DFT results

We ran GGA-PBEsol on the band of the O-H stretch of OH bonded to Si and Sn (one mode per cell) at the reacting site before the step Sn-O-H* + HfCl4 → Sn-O-HfCl3* + HCl (earlier: SnCl4 binds at O-H and loses Cl as HCl, then H2O replaces the grafted group's Cl with OH, releasing HCl (three times)) on α-cristobalite SiO₂(101) surface with 4.9 single silanol groups per nm² (1.6 nm² per periodic cell) (remark: not checked against measurements) and found that its infrared intensity (per cell, field normal to the surface) is 16 km/mol.